First-principles data

1. PaCuS3 (space group Cmcm): r²SCAN effective mass of electrons 8.80 m0
2. CdHg4F12 (space group I4/mmm): r²SCAN product of resistivity and electron mean free path along the least favourable axis 47.4 ×10⁻¹⁶ Ω m²
3. Ni2Fe3NbP6O24 (space group R3): r²SCAN+U C11 245 GPa, C12 116 GPa, C13 88.2 GPa, C33 199 GPa, C44 50.5 GPa, C14 -0.4 GPa
4. La2PSe (space group R-3m): r²SCAN+rVV10 interband contribution to ε_2 at 0.5 eV 6.4, interband contribution to ε_2 at 0.75 eV 5.0, interband contribution to ε_2 at 1 eV 1.9, interband contribution to ε_2 at 1.25 eV 0.86, interband contribution to ε_2 at 1.5 eV 0.52, interband contribution to ε_2 at 2 eV 0.76
5. ordered W0.5Mo0.5 (space group P2_1/m): r²SCAN C44 143 GPa, C55 156 GPa, C66 156 GPa, C15 -0.2 GPa, C25 20.9 GPa, C35 -20.4 GPa
6. ScBa2As2 (space group Ibam): HSE06 computed bandgap energy 0.00 eV
7. NiPt3Al2 (space group Cmmm): r²SCAN mean imaginary dielectric constant ε₂ due to interband transitions at wavelengths of 800 to 2500 nm 35
8. DyPm2Rb3Te6 (space group C2/m): r²SCAN+rVV10 closest Dy–Te contact distance 3.10 Å, closest Pm–Te contact distance 3.16 Å, closest Rb–Te contact distance 3.60 Å
9. Ca2Ta2O7 (space group P21): r²SCAN ΔH_f -3.33 eV atom⁻¹
10. PdCs5O2Se (space group P4/mmm): HSE06 computed bandgap energy 0.00 eV
11. BaBe2(BO3)2 (space group C2/c): r²SCAN electric field gradient V_zz at Ba 10.9 ×10²¹ V/m², η of the EFG at Ba 0.76, magnitude of C_Q(Ba) 62.3 MHz, highest-frequency Ba NQR line 34.0 MHz, electric field gradient V_zz at Be -0.155 ×10²¹ V/m², η of the EFG at Be 0.65
12. HfLa3Rb3S8 (space group R-3m): HSE06 computed min. direct gap 3.01 eV, computed fundamental gap including spin–orbit effects 2.96 eV, computed min. direct gap (incl. SOC) 2.96 eV
13. Mg2RhO5B (space group Pbam): r²SCAN electric field gradient V_zz at Rh 3.22 ×10²¹ V/m², η of the EFG at Rh 0.26, electric field gradient V_zz at B 2.69 ×10²¹ V/m², η of the EFG at B 0.15, magnitude of C_Q(B) 2.64 MHz, highest-frequency B NQR line 1.32 MHz
14. PtCa2Sb (space group P2_1/m): r²SCAN+rVV10 product of resistivity and electron mean free path along the least favourable axis 74.8 ×10⁻¹⁶ Ω m²
15. KCu2PdBr8 (space group P-1): HSE06 computed bandgap energy 0.37 eV
16. Y6PtTe5 (space group C2/m): r²SCAN+rVV10 interband contribution to ε_2 at 3 eV 6.0, interband contribution to ε_2 at 5 eV 9.7
17. SnAg2Ca (space group Pmmn): r²SCAN Ag–Ag nearest-neighbor distance 2.88 Å, closest Ag–Sn contact distance 2.90 Å, closest Ca–Ag contact distance 3.17 Å
18. V2Nb3B6 (space group Cmmm): r²SCAN N(E_F) 0.31 per eV per atom
19. ScPd7Ge2 (space group I4/mmm): r²SCAN Sc 3d partial density of states at the Fermi level per eV per Sc atom 0.31, Pd 4d partial density of states at the Fermi level per eV per Pd atom 0.15, Ge 4s partial density of states at the Fermi level per eV per Ge atom 0.077, Ge 4p partial density of states at the Fermi level per eV per Ge atom 0.37
20. C18H16N2PtS2 (space group Cc): r²SCAN+rVV10 ΔH_f -0.03 eV atom⁻¹
21. UBeBaS4 (space group P2_1/m): HSE06 computed min. direct gap 1.94 eV
22. SnCuSb (space group P3m1): r²SCAN+rVV10 closest Cu–Sb contact distance 2.59 Å, closest Cu–Sn contact distance 2.67 Å
23. GaNi3Zr2 (space group P6_3/mmc): r²SCAN interband contribution to ε_2 at 3 eV 14, interband contribution to ε_2 at 5 eV 7.3
24. SnAu6La2 (space group P-3m1): r²SCAN incompressibility 96 GPa